{"compound": "La₂GeBr₂", "space_group": "C2/m, #12", "method": "MACE-MPA-0+D3(BJ) (machine-learned potential)", "atomic volume [Å3/atom]": 34}
{"compound": "BiAu₂Mg", "space_group": "P4/mmm, #123", "method": "r²SCAN", "atomic volume [Å3/atom]": 21}